Computed values

Compound  Case  Functional  Remark  Result
the aqueous equilibrium [VO(NH3)(H2O)4]²⁺ ⇌ [VO(NH3)(OH)(H2O)3]⁺ + H⁺  -  ωB97M-V/SMD//B3LYP-D4 with no outer waters and a literature proton hydration energy  this method missed its lab check; the method's mean absolute error on like measurements is 4.1 log units  negative base-10 logarithm of the acid dissociation constant at 25 °C -1.0; standard Gibbs free energy change for the reaction at 25 °C -5.6 kJ/mol
initially bare m-HfO2(-111) after adsorption of 5.3 HCl/nm²  periodic surface cell, 1.31 nm² in area  rev-vdW-DF2//r²SCAN+rVV10  a rebuilt layer, which a real surface needn't reach  vacuum-level shift ΔE_vac from the unmodified surface, with the slab-interior potential as reference 0.73 eV